[transition-state theory on optB88-vdW//r2SCAN+rVV10 (no better than guessing on published processes)] bare Ru(0001) versus methylated amorphous SiO2 (a model of SiOCH), with 2.8 Si-CH3 and 1.4 OH per nm², initial uptake of bis(ethylcyclopentadienyl)ruthenium after the inhibitor thiophene (100 Pa; a full layer wherever it stays), precursor at 10 Pa (remark: r2SCAN+rVV10 missed its lab check on sticking probabilities; first steps on ideal surfaces, not a film's selectivity; one patch of a glass that a learned potential made; the slab may have a lower form; this approach missed its lab check on selectivity; uptake on Ru(0001) is rough; uptake on SiOCH may be too high): log10 of the uptake selectivity for Ru(0001) over SiOCH (ratio of rates) at 250 °C = 10.5, log10 of the uptake selectivity for Ru(0001) over SiOCH (ratio of rates) at 350 °C = 8.0